Calculated properties

DFT (r2SCAN) predicts that rhombohedral Ca$_{2}$Pt$_{3}$Ge in R$\bar{3}$m, #166 has a hyperbolic spectral bandwidth Δ(ħω) of 0.00 eV and a mean interband ε″ (800–2500 nm) of 39.
DFT (r2SCAN) predicts that tetragonal Y$_{2}$Rh$_{5}$Zn$_{2}$In in P4/mbm, #127 has a hyperbolic spectral bandwidth Δ(ħω) of 0.00 eV and a mean interband ε″ (800–2500 nm) of 33.
DFT (r2SCAN) gives tetragonal SrMg$_{8}$Pd$_{4}$ in I4/mmm, #139 a hyperbolic spectral bandwidth Δ(ħω) of 0.00 eV and a mean interband ε″ (800–2500 nm) of 38.
DFT (r2SCAN) predicts that Ca2Ag7Al12 in P-6 has a hyperbolic spectral bandwidth Δ(ħω) of 0.00 eV and a mean interband ε″ (800–2500 nm) of 63.
DFT (r2SCAN) predicts that orthorhombic AuCa2N in Cmcm, no. 63 has a hyperbolic spectral bandwidth Δ(ħω) of 0.66 eV and a mean interband ε″ (800–2500 nm) of 4.3.
DFT (r2SCAN) gives tetragonal LaPd$_{12}$ in I4/mmm, #139 a hyperbolic spectral bandwidth Δ(ħω) of 0.00 eV and a mean interband ε″ (800–2500 nm) of 49.
DFT (r2SCAN) predicts that hexagonal LaPd$_{4}$In$_{6}$ in P$\bar{6}$m2, #187 has a hyperbolic spectral bandwidth Δ(ħω) of 0.00 eV and a mean interband ε″ (800–2500 nm) of 50.
DFT (r2SCAN) predicts that tetragonal Li$_{2}$NiPdCd$_{2}$In$_{2}$ in P$\bar{4}$m2, #115 has a hyperbolic spectral bandwidth Δ(ħω) of 0.00 eV and a mean interband ε″ (800–2500 nm) of 14.
DFT (r2SCAN) gives YPt2Zn5 in Immm a hyperbolic spectral bandwidth Δ(ħω) of 0.00 eV and a mean interband ε″ (800–2500 nm) of 51.
DFT (r2SCAN) predicts that tetragonal AuPd5Te in P4/mmm, no. 123 has a hyperbolic spectral bandwidth Δ(ħω) of 0.00 eV and a mean interband ε″ (800–2500 nm) of 39.
DFT (r2SCAN) predicts that hexagonal CaIr$_{2}$In$_{9}$ in P6/mmm, #191 has a hyperbolic spectral bandwidth Δ(ħω) of 0.00 eV and a mean interband ε″ (800–2500 nm) of 29.
DFT (r2SCAN) gives tetragonal LaZn$_{6}$Ga$_{2}$ in P4/mmm, #123 a hyperbolic spectral bandwidth Δ(ħω) of 0.00 eV and a mean interband ε″ (800–2500 nm) of 44.